Simulation summary

Q: What does DD-PBE0 on HSE06 geometries give for the C_N-C_N associate in wurtzite AlN in P6_3mc, No. 186 (charge -1, spin 1/2, about Cs symmetry, nucleus: Al with 3 N at 1.90 to 1.91 Å and 1 C at 1.91 Å, 3.63 Å from the atom with the most spin, mean of 2 alike)?
A: The quadrupole coupling constant C_Q(²⁷Al) is -8.02 MHz and the Voronoi atomic spin population ρ is 0.002 electrons.